Formula & Space group & System & Functional & Volume [Å³ per atom] \\
\hline
YPb₂TaO₆ (yttrium lead tantalum oxide) & No. 123 & at 8 GPa & PET-OMat-S (machine-learned potential) & 14.3 \\
LiMgF2 & P4/mmm & at 10 GPa & DFT-PBEsol & 11.3 \\